Calculated properties

When the band of the Hf-O stretch of O bonded to Hf and Si (mixed with the Si-O stretch of O bonded to Hf and Si; one mode per cell) at the reacting site after the step Hf-O-H* + SiMe3(NMe2) → Hf-O-SiMe3* + HNMe2 (earlier: HfCl4 binds at O-H and loses Cl as HCl, then H2O replaces the grafted group's Cl with OH, releasing HCl (three times)) on α-cristobalite SiO2(101) surface with 4.9 single silanol groups per nm² (1.6 nm² per periodic cell) is calculated with DFT-PBEsol (remark: such values missed their lab check in r2SCAN+rVV10; another conformer than in r2SCAN+rVV10; the product may have lower forms), the harmonic vibrational frequency is 407 cm^-1.